Simulation summary

[r2SCAN+rVV10] HCl/anatase-TiO2(101) (coverage 1.7 nm⁻², clean starting surface), A = 1.16 nm² per surface cell (remark: from a provisional projection): mean ICOHP per Cl–Ti bond, added Cl with 1 Ti neighbours = -4.13 eV, mean ICOBI per Cl–Ti bond, added Cl with 1 Ti neighbours = 0.85